First-principles data

GaB4P5 [#8], under biaxial strain of +2.4% in the (001) plane by GFN1-xTB (tight binding) → average electron effective mass 0.09 mₑ
rhombohedral BiFeO3 [R3c], +3.6% biaxial strain in the (0001) plane by mBJ → average electron effective mass 3.89 mₑ
AlInSc2O6 [#146], +2% biaxial strain in (0001), no Poisson relaxation by PBEsol → average electron effective mass 0.48 mₑ
BaSi6N8 [#44], under biaxial strain of +0.5% in the (100) plane by PBE → average electron effective mass 1.02 mₑ
SrAl2ZrO6 [P4/mmm] by PBEsol → average electron effective mass 0.59 mₑ
InAl5P6 [#157] by r2SCAN → average electron effective mass 0.33 mₑ
B1 silver(I) bromide by PBEsol → average electron effective mass 0.18 mₑ; vs lab value: electron mass = 0.29 m_e (weighted average over directions)
SnSiO4 [P63mc], on the lattice of GeSiO4 by PBEsol → average electron effective mass 0.59 mₑ
Al4PAs2Sb [#6] by PBE (remark: doubtful) → average electron effective mass 0.16 mₑ
SnSi7C8 [#156], under biaxial strain of -2.4% in the (0001) plane by r2SCAN → average electron effective mass 0.39 mₑ
zirconium oxide [#29], under biaxial strain of -3.6% in the (100) plane by PBE → average electron effective mass 1.09 mₑ
zirconium(IV) sulfide [#14], under biaxial strain of +0.8% in the (010) plane by GFN1-xTB (tight binding) (remark: doubtful) → average electron effective mass 3.52 mₑ
Ti2HfSn3O9 [#99] by RPBE → average electron effective mass 1.11 mₑ
Hf2SrBaO6 [#123] by PBE → average electron effective mass 0.45 mₑ
Sn3Se4S2, freestanding sheet, ΔL/L0 = +2% along the in-plane direction orthogonal to a shortest lattice vector, other dimensions clamped by PBEsol → average electron effective mass 0.34 mₑ
ZnCa3F8 [#65] by PBEsol → average electron effective mass 0.59 mₑ
magnesium metagermanate [#12], under biaxial strain of -1% in the (001) plane by revPBE+D3(BJ) → average electron effective mass 0.36 mₑ
NbK3O8 [#121], +2% biaxial strain in (110), no Poisson relaxation by PBEsol → average electron effective mass 2.22 mₑ
Ga3Al5N8 [Cm] by PBE → average electron effective mass 0.27 mₑ
InScLa2O6 [#123] by r2SCAN → average electron effective mass 0.79 mₑ
GeSi5C6 [P3m1], +3% uniaxial strain along [11-20] by GFN1-xTB (tight binding) → average electron effective mass 0.67 mₑ
Mo2W2S7Se [#156], under biaxial strain of +1% in the (0001) plane by LDA → average electron effective mass 0.64 mₑ
GeSi2 [Cm], +1.6% uniaxial strain along [010], other dimensions held by GFN1-xTB (tight binding) (remark: doubtful) → average electron effective mass 0.35 mₑ
LiNaP2Se4 [#8], same cell size and shape as NaLiAs2Se4 by mBJ → average electron effective mass 0.12 mₑ
SnSiC2 [#156], under biaxial strain of -1.2% in the (0001) plane by PBE → average electron effective mass 0.48 mₑ
sodium hexafluoroantimonate(V) [#225], +0.8% [110] uniaxial strain by RPBE → average electron effective mass 0.97 mₑ
K2Hg3Sn2S8 [C2] by PBEsol → average electron effective mass 0.37 mₑ
TiSnPb2O6 [#225], at 4.5 GPa by r2SCAN → average electron effective mass 0.30 mₑ
WHfO5 [#26], same cell size and shape as TiWO5 by PBEsol → average electron effective mass 0.97 mₑ
Ga4AlBN6 [#156] by PBEsol → average electron effective mass 0.26 mₑ
SnHfGe2O8 [#82] by r2SCAN → average electron effective mass 0.31 mₑ
Sn4La2LiNaO12 [#6] by PBEsol+U → average electron effective mass 0.44 mₑ